HSE06 + one-dimensional multiphonon theory run on monoclinic HfO2 (P21/c), Tc on Hf's site, net spin 3 μB at charge 0 and 2 μB at charge -1 (remark: from an extrapolated curve; depends on where the coupling is taken; such values missed their lab check badly, and real capture can be far faster) finished: direct multiphonon electron capture cross-section at 300 K, charge state 0 = 1.2e-16 cm², direct multiphonon electron capture cross-section at 150 K, charge state 0 = 8.3e-17 cm², direct multiphonon electron capture cross-section at 450 K, charge state 0 = 2.4e-16 cm², electron capture coefficient C_n at 300 K by direct multiphonon capture, initial charge state 0 = 1.1e-09 cm³/s, E_a of the electron capture cross section around 300 K, defect initially in charge state 0 = 0.03 eV
rev-vdW-DF2 run on otherwise H-covered Ge(110), band of the Ge-H stretch of GeH bonded to three Ge (2 modes per cell) at the reacting site before the step SiH3* → SiH* + H2(g) (at two bonded surface atoms (Ge-SiH3 and Ge-H)), 1.4 nm² cell finished: intensity-weighted mean harmonic frequency = 1969 cm-1
rev-vdW-DF2 run on an antiparallel bilayer of ZrSe2 in AbC CbA stacking, under a vertical pressure of 1 GPa, sites lettered from the bottom, anions in capitals (remark: not checked against measurements; sensitive to the choice of valence shells) finished: enthalpy relative to the AbC AcB stacking configuration = 105.49 meV per unit cell, distance from the top atomic plane of the lower layer to the bottom atomic plane of the upper layer = 3.414 Å
PBEsol ΔSCF on r2SCAN+rVV10 geometries run on bare NiAl(110), surface Al atom (bonded to 6 Ni and 4 Al, and to Br of the adsorbate; 0.1 Å below the adsorbate-free surface's top heavy atom; one of 2 alike) beside reacted Br2 (split into 2 × Br (on Al and Ni)), coverage 1.08 per nm² (remark: its lab check passed, but had no case like this; other products may be lower) finished: XPS chemical shift of Al 2p3/2 from the substrate component = 0.36 eV
r²SCAN run on one added water molecule (whole or as two hydroxyls) in amorphous In-Zn oxide (In:Zn = 1:1), charge 0, as two hydroxyls, with O bonded to In at 2.12 Å, Zn at 2.16 Å, Zn at 2.29 Å, and O bonded to Zn at 2.04 Å, In at 2.29 Å, In at 2.33 Å (remark: a learned potential made the glass) finished: highest harmonic vibrational frequency of the defect atoms (host fixed) = 3682 cm-1, Bader charge averaged over those O atoms = -1.27 e
G0W0@r2SCAN + r2SCAN relaxation energies run on cubic Sc2O3 (Ia-3, cubic), P at an interstitial site (P_i) (remark: a lower state may be missing; an unsure finite-size correction; the host's gap may be too narrow; not converged with the cell's size; not checked against measurements) finished: charge-state transition level (3+/+) referenced to the VBM = 3.80 eV
PBE0-D3(BJ) run on the gas-phase reaction Ir(EtCp)(cod) → Ir(EtCp) + cod, cod: 1,5-cyclooctadiene (remark: not checked against measurements) finished: ΔH_298K of reaction = 501.1 kJ mol⁻¹, ΔS at 298 K and 1 bar = 242 J/(mol K)
ωB97M-V//r2SCAN+rVV10 run on bare monoclinic ZrO2(001), etch step *Zr + *OH + HF(g) → *Zr-F + H2O(g) (HF turning OH into H2O; once the site has reacted with 1 HF), 1.07 nm² cell (remark: not checked against measurements; a barrierless path may exist; a better way to the gas may need less; a lower path may exist; the surface is metastable, as it has a lower form) finished: overall barrier including desorption (largest rise from any state to a later one) = 1.81 eV
r²SCAN run on InGaZnO4 (P2/m), Re on Ga's site, with its cations ordered, net spin 0 μB at charge +4 and 1 μB at charge +3 (remark: one charge would lose its carrier to a band; from an extrapolated curve; such barriers missed their lab check, and real ones can be far lower) finished: classical thermal barrier for electron capture from the 1D configuration-coordinate model, starting charge state +4 = 0.36 eV
ωB97M-V//ωB97X-D3(BJ) run on gaseous TiCp2, name: bis(cyclopentadienyl)titanium (remark: the singlet is spin-contaminated, so the true gap is probably about twice this) finished: relative electronic energy of the singlet (triplet = 0) = 0.27 eV
harmonic transition-state theory on RPBE//rev-vdW-DF2 run on CH3CH(CH3)NH2_ads → CH3CH(CH3)NH_ads + H_ads on aluminum-terminated theta-phase CuAl2(001) finished: log10 of the rate constant of the forward reaction in s⁻¹ at 200 °C = 4.8, log10 of the rate constant of the forward reaction in s⁻¹ at 300 °C = 6.2, log10 of the rate constant of the forward reaction in s⁻¹ at 400 °C = 7.3, log10 of the reverse rate constant in s⁻¹ at 300 °C, per site at unit coverages = 3.3, log₁₀ of the surface reaction probability per collision from the gas phase at 300 °C = -6.7
optB88-vdW//rev-vdW-DF2 run on cyclo[CH(SiH2)CHCHCHCH]* decomposition to (Cp)* and SiH2* over Si-terminated TiSi(210) (indexed with b < c < a) (remark: not checked against measurements) finished: ΔE of reaction with adsorbates at infinite separation = -0.55 eV